Simulation summary

## α-cristobalite SiO₂(101) with 4.9 NH₂/nm², reaction N-H* + SiMe3(NMe2) → N-SiMe3* + HNMe2 (first ligand exchange), 1.63 nm² cell
ωB97M-V//r2SCAN+rVV10 with a CCSD(T) cluster correction results
remark: not checked against measurements; the surface is metastable, as it has a lower form
precursor-state adsorption energy before reaction (negative = bound): -0.66 eV
ΔE_rxn from the separated reactants to the separated products: -0.46 eV
reaction energy to the adsorbed product state, referenced to the separated reactants, before desorption: -0.90 eV
desorption energy of the volatile product: 0.44 eV

## (111) face of silicon capped with hydrogen atoms, reaction Si3H8(g) + H* → SiH3* + Si2H6(g) (exchange with a surface group; the molecule's Si atom gives one of its own H atoms to the leaving group, and takes the surface's) at a surface Si atom, 1.15 nm² cell
RPBE//r2SCAN+rVV10 results
remark: not checked against measurements
precursor-state adsorption energy before reaction (negative = bound): 0.20 eV
ΔE_rxn from the separated reactants to the separated products: -0.03 eV
reaction energy to the adsorbed product state, referenced to the separated reactants, before desorption: 0.14 eV
desorption energy of the volatile product: -0.17 eV

## H-terminated Si₀.₅Ge₀.₅(100)-(2×1) with one H per dimer atom, etch step (*Ge)2(*SiH)Ge(OH) + H2O(g) → (*Ge)(*SiH)Ge(OH)2 + *GeH (H2O breaking the Ge-Ge back bond), 1.22 nm² cell
rev-vdW-DF2//r2SCAN+rVV10 results
remark: not checked against measurements; one random arrangement of the alloy
adsorption energy of the pre-reaction complex (negative if exothermic): -0.44 eV
energy change on forming the product from the separated reactants: 0.37 eV